B3LYP-D4/C-PCM with no outer waters predicts that aqueous [Sn(SO4)(H2O)3] (distorted seesaw, singlet, ligand bound by 1 sulfuryl O; ligand, in any protonation state: sulfate) has a bond length from Sn to the ligand's sulfuryl O of 2.179 Å, a shortest tin–water bond length of 2.311 Å and a length of the longest tin–water bond of 2.519 Å.